SiO₂(101) (α-cristobalite, 4.9 Si-H/nm²), MoCl5 adsorbed, slab cell with a surface area of 1.63 nm² | rev-vdW-DF2//r²SCAN+rVV10 (remark: not checked against measurements) | non-dissociative adsorption energy (negative if bound) -0.40 eV
TiN(100) (clean surface), MoCl5 adsorbed on a full inhibitor layer of butanal (bound by butanal → C4H7O* + ½ H2; 5.6 per nm²), slab cell with a surface area of 1.78 nm² | r²SCAN+rVV10 (remark: not checked against measurements; the adsorbed precursor is ionized, so this holds only at about one per cell) | non-dissociative adsorption energy (negative if bound) -1.50 eV
a-Al₂O₃ (7.2 OH/nm²), pinacolborane adsorbed, slab cell with a surface area of 1.11 nm² | optB88-vdW//r²SCAN+rVV10 (remark: not checked against measurements; includes a surface proton's move; one patch of a glass that a learned potential made; the slab has a lower form) | non-dissociative adsorption energy (negative if bound) -1.29 eV
bare tungsten(110), methoxo(methyl)bis(methylcyclopentadienyl)hafnium adsorbed on a full inhibitor layer of butanal (bound by butanal → C4H7O* + ½ H2; 4.0 per nm²), less one molecule per cell,, slab cell with a surface area of 1.48 nm² | r²SCAN+rVV10 (remark: not checked against measurements) | non-dissociative adsorption energy (negative if bound) -1.12 eV
a-Si₃N₄ with an areal density of 4.3 per nm² for NH₂ and 4.3 per nm² for NH, bis(ethylcyclopentadienyl)ruthenium adsorbed on a full inhibitor layer of butylamine (bound by BuNH2 → C4H11N*; 1.7 per nm²), slab cell with a surface area of 1.16 nm² | HSE06-D3(BJ)//r²SCAN+rVV10 (remark: not checked against measurements; one patch of a glass that a learned potential made; the reference layer relaxed to a lower form; the slab has a lower form) | non-dissociative adsorption energy (negative if bound) -1.11 eV
a-HfO₂ (6.7 OH/nm²), H2O adsorbed on a full inhibitor layer of butanethiol (bound by BuSH + OH* → C4H9S* + H2O; 3.3 per nm²), slab cell with a surface area of 1.19 nm² | r²SCAN+rVV10 (remark: this method missed its lab check on layers' densities and losses; one patch of a glass that a learned potential made) | non-dissociative adsorption energy (negative if bound) -0.71 eV
bare ruthenium(0001), tetrakis(dimethylamido)hafnium adsorbed on a full inhibitor layer of CF3COOH (bound by CF3COOH → C2O2F3* + ½ H2; 6.3 per nm²), slab cell with a surface area of 1.57 nm² | rev-vdW-DF2//r²SCAN+rVV10 (remark: not checked against measurements; the adsorbed precursor is ionized, so this holds only at about one per cell) | non-dissociative adsorption energy (negative if bound) -0.80 eV
a-Ta₂O₅ (4.7 OH/nm²), tricarbonyl(trimethylenemethane)ruthenium adsorbed on a full inhibitor layer of acetic acid (bound by AcOH + OH* → C2H3O2* + H2O; 3.9 per nm²), less one molecule per cell,, slab cell with a surface area of 1.27 nm² | optB88-vdW//r²SCAN+rVV10 (remark: not checked against measurements; one patch of a glass that a learned potential made; the slab has a lower form) | non-dissociative adsorption energy (negative if bound) -1.38 eV